* Pt5Ni2Si (space group No. 55): r2SCAN magnitude of ms(Ni) with SOC 0.95 μB
* MnYbSi (space group No. 62): r2SCAN magnitude of ms(Mn) with SOC 3.71 μB
* NpNiBaS3 (space group No. 63): r2SCAN magnitude of ms(Ni) with SOC 0.37 μB, magnitude of ms(Np) with SOC 2.99 μB, total spin magnetic moment with spin-orbit coupling 2.87 μB per formula unit
* K2TlPuCl6 (space group P21/c): r²SCAN+U magnitude of ms(Pu) with SOC 4.55 μB, total spin magnetic moment with spin-orbit coupling 4.85 μB per formula unit
* Eu3ReO9B (space group No. 173): r2SCAN magnitude of ms(Eu) with SOC 6.16 μB, total spin magnetic moment with spin-orbit coupling 18.92 μB per formula unit
* HgEuRbSe3 (space group No. 63): r²SCAN+rVV10 magnitude of ms(Eu) with SOC 6.42 μB
* Cs4Pa3Ge4O17 (space group C2/m): r2SCAN magnitude of ms(Pa) with SOC 0.21 μB, total spin magnetic moment with spin-orbit coupling 0.82 μB per formula unit
* FeZnTl2F6 (space group No. 71): r²SCAN+U magnitude of ms(Fe) with SOC 3.50 μB